| Compound | Symmetry | Method | Remark | Formation energy [eV per atom] |
|---|---|---|---|---|
| InAl7As7Bi | Cm, #8 | PET-OMat-S (machine-learned potential) | - | -0.36 |
| Au2Al2S3Te | C2, #5 | DFT-r2SCAN | - | -0.63 |
| CsBrI6 | R-3m | DFT-PBEsol | - | -0.67 |
| Li7Cu | Pmmm | DFT (LDA) | doubtful: it includes the strain energy of another functional's geometry | 0.03 |
| CrFeSi2 | Fm-3m, #225 | DFT-r2SCAN | - | -0.02 |
| KAt | F-43m, #216 | DFT-PBEsol | - | -1.30 |
| Co2Pt7 | P-31m | DFT-r2SCAN | doubtful: it includes the strain energy of another functional's geometry | -0.09 |
| YAl | Cmcm, #63 | MACE-MPA-0 (machine-learned potential) | - | -0.43 |
| ordered Sn0.25Ge0.75Te | R-3m, #166 | WC | doubtful: it includes the strain energy of another functional's geometry | -0.15 |
| RbNa2MnO4 | I-4 | DFT-PBEsol | - | -1.66 |
| W6Os7 | R-3m, #166 | DFT-HSE06 | doubtful: it includes the strain energy of another functional's geometry | 0.25 |
| Sc4RhCu2Pb | R-3m, #166 | PET-OMat-S (machine-learned potential) | - | -0.47 |